[PBE] Pt₃Se₄Te₂ (space group P3m1), 2D form, thickness 1 layer (remark: doubtful: it includes the strain energy of another functional's geometry): formation energy = -0.31 eV/atom
[r²SCAN+rVV10] vanadium monoselenide (VSe) (space group P6₃/mmc), (11-20) face, 3.6-Å-thick slab (remark: not the ground state): calculated band gap = 0.00 eV
[MS2] GaAlNP (space group P3m1), (11-20) face, 5.2-Å-thick slab (remark: doubtful: it includes the strain energy of another functional's geometry): surface energy = 0.75 J/m2
[PBEsol] InAlSb2 (space group P3m1), (11-20) surface, 4.5 Å film: surface energy = 0.43 J/m2
[PBEsol] MnZnS₂ (space group P3m1) (remark: not the ground state): largest spin moment on one atom = 4.165 μB
[PBEsol] TaNbC₂ (space group P-6m2), (11-20) face, 7.6-Å-thick slab: density of states within about 0.2 eV of the Fermi level = 0.402 states/eV per atom
[PBEsol] Sc₂InGaO₆ (space group P-3m1): electron effective mass = 0.28 m_e
[r2SCAN] CdZn₄SSe₄ (space group Cm), neutral vacancy on the Zn sublattice (site 2 of 4), 30-atom supercell: calculated widest gap near the Fermi level = 1.500 eV, calculated gap between filled and empty levels = 0.000 eV
[optB86b-vdW] Pb2HfTiO6 (space group I4mm), Bi substituting for Pb, 12.5% Bi (remark: doubtful: the moment doesn't fit the electron count, so bands are partly filled on this k-mesh): net spin moment of the cell = 0.703 μB, largest spin moment on one atom = 0.269 μB
[SCAN] Mg6As2BiSb (space group Fmm2) (remark: doubtful): hole mass (harmonic mean over directions) = 0.390 m_e
[optB86b-vdW] TiTaSiGe (space group Cm), (010) face, 5.4-Å-thick slab (remark: doubtful: it includes the strain energy of another functional's geometry): surface energy = 1.97 J/m2
[rev-vdW-DF2] GeBi₂Te₄ (space group R-3m), 2D form, 2 ML: cleavage energy = 0.33 J/m2
[PBE+D3(BJ)] sodium telluride (Na₂Te), (110) thin film, slab thickness of about 8 Å: electron affinity = 2.71 eV
[Stillinger-Weber (force field)] Zn₃CdS₃Se (space group Amm2): shear modulus (Hill average) = 36.43 GPa, Young's modulus (Hill average) = 94.96 GPa, highest zone-centre vibration of the computed cell = 449.1 cm⁻¹, energy of mixing from Zn4S3Se and Cd4S3Se in the Amm2 structure = 20.29 meV/atom, Poisson's ratio (Hill average) = 0.303, longitudinal speed of sound in a polycrystal = 5.294 km/s
[LDA] BeZnSe2 (space group P3m1), neutral Be vacancy, 36-atom cell, from the pure elements: formation energy = 2.87 eV
[PBE] zirconium cobalt hydride (ZrCoH₃) (space group Cmcm), (100) face, 3.5-Å-thick slab: work function = 3.60 eV